Calculated properties

r²SCAN+rVV10 run on cubic Mo₃Si(100)/hexagonal WN(0001) interface finished: work of separation (WoS) = 5.76 J m⁻², minimum atom–atom distance between film and substrate = 2.38 angstrom, work function of the film minus that of the substrate = -1.22 eV